At the r2SCAN level, a pair made of an O-for-C substitution and interstitial O in 4H-SiC (4H polytype, charge +2, Cs symmetry, local vibrational mode: the highest of 2, an asymmetric C-O-Si stretch) shows an isotope shift of the harmonic wavenumber (¹⁸O in place of ¹⁶O at both of the defect's O) of -45.8 cm-1.
At the r2SCAN level, a pair made of a C-for-O substitution and a Si-for-Hf substitution in m-HfO2 (charge +4, at a 3-fold site of O, C1 symmetry, local vibrational mode: the 3rd highest of 3) (remark: its lab check passed, but had no case like this; may lie within the host's longitudinal optical band) shows an isotope shift of the harmonic wavenumber (¹³C in place of ¹²C at the defect's C) of -5.1 cm-1 and an isotope shift of the harmonic wavenumber (³⁰Si in place of ²⁸Si at the defect's Si) of -5.1 cm-1.
At the r2SCAN level, a pair made of a Ge substitutional and interstitial O in diamond cubic Si (Fd-3m, No. 227) (charge 0, C1 but nearly Cs symmetry, local vibrational mode: the highest of 2, an asymmetric Si-O-Si stretch) shows an isotope shift of the harmonic wavenumber (¹⁸O in place of ¹⁶O at the defect's O) of -52.8 cm-1.